Computed values

ZrSSe/ZrS2 heterobilayer (ZrSSe on top, ordered Se-Zr-S from the bottom) under interlayer sliding from AbC AbC to AbC BcA stacking, sites lettered from the bottom, anions in capitals, strained to a common lattice
functional: LDA
remark: not checked against measurements
ideal interlayer shear strength for sliding from AbC AbC stacking: 679 MPa

an O vacancy near the interface of SiO2 on relaxed Si0.25Ge0.75(001), 2.9 Å into the amorphous SiO2 from interface 2, at a site bonded to 2 Si
functional: r²SCAN
remark: one site in one model; shallow levels aren't counted
stable charge from the valence band maximum to the conduction band minimum of Si0.25Ge0.75: 0.00 e

thermal ALD of MoSi2 on Mo/Si-terminated tetragonal MoSi2(110) from MoBr4, then SiH2I2, doses: 10 Pa for 2 s then 100 Pa for 10 s, with 5 s purges
functional: a mean-field microkinetic model on RPBE//rev-vdW-DF2 (worse than guessing on published processes)
remark: this model missed its lab check; growth from the precursor alone may be false; some by-products' volatility is assumed; self-limited growth; the amount may depend on the film's assumed reach
net Mo deposition per ALD cycle at 300 °C: 14 atoms/nm²
net Si deposition per ALD cycle at 300 °C: 27 atoms/nm²
net Mo deposition per ALD cycle at 400 °C: 17 atoms/nm²
net Si deposition per ALD cycle at 400 °C: 34 atoms/nm²

Al substituting for Ru at the RuAl(110)/Si-terminated 3C-SiC(111) coincidence interface, one antisite atom per 1.64 nm², matched at 13:20 surface cells, rotated by 16.1°, SiC strained by 0.8% and -1.3%
functional: r²SCAN
remark: not checked against measurements; an idealized interface, with no sites tried inside the SiC; the host has moments that may be an artifact
free-surface segregation energy of an antisite atom from a substitutional site in bulk RuAl to the RuAl fracture surface (negative if bound): -0.99 eV